Calculated properties

When the (112̄0) facet of rhombohedral InSSc₂ in No. 166 (t_film = 5.3 Å) is calculated with PBEsol, the average DOS within approximately ±0.2 eV of the Fermi level is 0.865 states/eV per atom. We ran LDA on the (101̄0) facet of trigonal CO₂Zr₆ in No. 162 (t_film = 19.5 Å) and found that its average DOS within approximately ±0.2 eV of the Fermi level is 0.869 states/eV per atom. We ran r2SCAN on monoclinic Al₈LaSc₃ in No. 8 and found that its lattice parameter along the a axis is 9.431 Å, its cell length b is 5.445 Å and its c-axis lattice parameter is 9.502 Å. We ran HISS on the (001) facet of orthorhombic MgS₂Zn in No. 62 (t_film = 13.7 Å) and found that its IP is 6.74 eV. When the (111) surface of PuRh3 in Pm-3m (11.4 Å film) is calculated with rev-vdW-DF2, the work function φ is 4.19 eV. When a neutral oxygen vacancy defect (Vac_{O}) (site 4 of 8) in monoclinic Mg₃O₈Zn₅ in No. 6 (relative to the pure elements, supercell of 32 atoms) is calculated with LDA (remark: doubtful: it includes the strain energy of another functional's geometry), the formation enthalpy is 4.39 eV. When the (112̄0) facet of trigonal GeO₆SrTe in No. 149 (t_film = 5.1 Å) is calculated with MACE-MPA-0 (machine-learned potential), the γ_surf is 0.95 J/m2. We ran PBEsol on a neutral Pt vacancy (site 3 of 3) in Ca2MgPt4Al3 in P-4m2 (40-atom cell) and found that its average DOS within approximately ±0.4 eV of the Fermi level is 0.423 states/eV per atom. When the (100) facet of tetragonal Li₃O₄U in No. 139 (t_film = 8.9 Å) is calculated with PBEsol, the average nearest-neighbor distance is 2.050 Å, the z_max − z_min of the slab's atomic positions is 6.785 Å and the shortest interatomic contact is 1.970 Å. We ran r2SCAN on Y4Cu4O4SeS3 in I4mm and found that its enthalpy of formation is -2.25 eV atom⁻¹. When CaMnF6 in P312 is calculated with PBEsol+SOC, the largest atomic spin magnetic moment is 2.683 μ_B and the largest absolute orbital contribution to an atom's magnetic moment is 0.024 μ_B. We ran WC on a neutral bismuth antisite on the scandium site (Bi_{Sc}) (next to 1 As, 2 Bi and 3 Sb) in monoclinic AsBiSb₂Sc₄ in No. 10 (relative to the pure elements, supercell of 32 atoms) (remark: doubtful: it includes the strain energy of another functional's geometry) and found that its formation enthalpy is 3.21 eV. When the (100) facet of monoclinic Ag₂Pt in No. 10 (t_film = 13.9 Å) is calculated with MS-B86bl (remark: doubtful: it includes the strain energy of another functional's geometry), the γ_surf is 0.99 J/m2. We ran r2SCAN on the (110) facet of monoclinic GePd₅ in No. 12 (t_film = 4.4 Å) and found that its work function φ is 5.05 eV. We ran PBEsol on the (112̄0) facet of trigonal Mo₃TaTi₂ in No. 156 (t_film = 9.1 Å) and found that its γ_surf is 2.57 J/m2. We ran HSE06 on a film with its surfaces parallel to the (110) planes of IrMo (film thickness ~10 Å, {100}-oriented with respect to the parent cubic axes, Cu in place of the outermost Ir) and found that its average DOS within approximately ±0.2 eV of the Fermi level is 0.608 states/eV per atom. We ran r²SCAN+D3(BJ)-ATM on a tellurium atom occupying an arsenic lattice site (Te_{As}) in tetragonal As₂Ba₂Ca₂O in No. 139 (1 of 10 replaced) and found that its substitution energy is -0.25 eV. We ran HSE06 on the (100) surface of In2Ga3As2Sb3 in Imm2 (6.5 Å film) and found that its calculated band gap is 0.42 eV. We ran r2SCAN on BaAgCrTe3 in P21/m (remark: doubtful: the gap is so narrow that the bands may be inverted) and found that its electron band mass is 1.50 m0. When a sheet of TaWMo3S10 in Cm (2 layers) is calculated with rVV10, the average DOS within approximately ±0.2 eV of the Fermi level is 0.276 states/eV per atom. We ran WC on RbNiBr3 in P63/mmc (remark: not the ground state; doubtful: it includes the strain energy of another functional's geometry) and found that its enthalpy of formation is -1.17 eV atom⁻¹. When a cadmium atom occupying a lithium lattice site (Cd_{Li}) (site 2 of 2) in rhombohedral CaCl₆Li₂Pb in No. 146 (1 of 8 replaced) is calculated with BLYP, the total spin moment per cell is 1 μ_B and the largest atomic spin magnetic moment is 0.325 μ_B. When the (112̄0) facet of rhombohedral barium bismuthate (t_film = 6.2 Å) is calculated with PBEsol, the calculated band gap is 0.86 eV. We ran LAK on monoclinic N₆NbTi₄Zr in No. 10 and found that its average DOS within approximately ±0.4 eV of the Fermi level is 0.446 states/eV per atom. When a neutral Ge vacancy (next to 3 Ge and 1 Si) in Ge3Si2C in P3m1 (24-atom cell, from the pure elements) is calculated with PET-OMAD-S (machine-learned potential), the formation enthalpy is 0.95 eV. When the (110) facet of monoclinic Ag₂CuIn₄ in No. 12 (t_film = 12.2 Å) is calculated with PET-MAD-S 1.6 (machine-learned potential), the γ_surf is 0.82 J/m2. We ran PBEsol on BaGe2Sb2 in C2/m and found that its calculated band gap is 0.00 eV. We ran EV93 on the (100) facet of tetragonal HfN₅Nb₄ in No. 87 (t_film = 7.0 Å) and found that its average DOS within approximately ±0.2 eV of the Fermi level is 0.429 states/eV per atom. We ran HSE06 on a film with its surfaces parallel to the (110) planes of Ca₅GeZn₄ (≈10-Å-thick layer with the outermost Ca substituted by Li, indices in the ordered crystal's lattice basis) and found that its calculated band gap is 0.00 eV. When a tellurium atom occupying a sulfur lattice site (Te_{S}) (site 2 of 2) in monoclinic Ag₂B₂S₃Se in No. 5 (1 of 12 replaced) is calculated with GW (G₀W₀@r²SCAN), the calculated largest gap near EF is 2.404 eV and the calculated energy of the lowest unoccupied state relative to the highest occupied state is 2.404 eV. Measurements on undoped In2O3 (corundum (α), R-3c) find an optical gap of 3.7 eV. When Au substituting for In in corundum-type In2O3 in R-3c (3.57% Au) is calculated with HSE06, the calculated largest gap near EF is 1.649 eV, the calculated energy of the lowest unoccupied state relative to the highest occupied state is 1.649 eV, the total spin moment per cell is 2 μ_B and the largest atomic spin magnetic moment is 0.942 μ_B. When cubic CuH₂Rb in No. 227 is calculated with MN12-L, the electron band mass is 0.25 m0.